With r²SCAN+rVV10, we obtain for polar orthorhombic ZrO₂ (space group 29) with cation-site Er at 6.25% and compensating O vacancies on 1.56% of the O sublattice (polar-phase (001) in-plane lattice, ε_∥ = +2%, this phase in its lowest-energy epitaxial orientation, single quasirandom Zr₃₀Er₂O₆₃ supercell) a volume per cation site of 34.96 Å3 and a mean in-plane stress (tensile positive) of 5.6 GPa. With r²SCAN+rVV10, we obtain for polar orthorhombic (Pca21) ZrO2 with La on 3.12% of the cation sites and V on 3.12% of the cation sites (stress-free, one quasi-random Zr30LaVO64 cell, uniform polarization reversal with the polar and spacer layers swapping roles) an average volume per cation in the transition-state structure of 34.32 Å3 and a theoretical band gap (at the transition state) of 2.46 eV. Calculations on rock salt AlN with Nd on 4.17% of the cation sites (stress-free, one quasi-random Al46Nd2N48 cell) with r²SCAN+rVV10 yield a volume per cation site of 17.31 Å3. With r²SCAN+rVV10, we obtain for wurtzite-type AlN with zinc substituted on 16.7% and silicon on 16.7% of the cation sites ((0001) thin film, in-plane biaxial strain -3%, one Al₃₂Zn₈Si₈N₄₈ quasirandom supercell, homogeneous ferroelectric switching along the path through the planar h-BN-like configuration) an average volume per cation in the transition-state structure of 20.00 Å3, a transition-state c/a ratio of 1.702 and a theoretical band gap (at the transition state) of 2.58 eV.